r²SCAN+rVV10 gives the band of the O-H stretch of weakly hydrogen-bonded OH bonded to Si (the higher in wavenumber of 2 such; one mode per cell) at the reacting site after the step La-O-H* + HfCl4 → La-O-HfCl3* + HCl (earlier: LaCp3 binds at O-H and loses Cp as CpH, then H2O replaces the grafted group's Cp with OH, releasing CpH (twice)) on α-cristobalite SiO$_2$(101) slab bearing 4.9 single silanols (≡Si-OH) per square nanometer of surface (1.6 nm² cell) (remark: not checked against measurements; the product may have lower forms) an IR intensity per cell with the field normal to the surface of 23 km/mol.